Calculated properties

We ran DFT (r2SCAN) on intermetallic NbFeRuAl (F-43m, cubic) (T = 600 K) and found that its frequency below which phonons contribute 50% of κL is 133 cm⁻¹ and its frequency below which phonons contribute 90% of κL is 246 cm⁻¹.

When D022 Ni3Nb (T = 300 K) is calculated with DFT (r2SCAN), the frequency below which phonons contribute 50% of κL is 143 cm⁻¹ and the frequency below which phonons contribute 90% of κL is 206 cm⁻¹.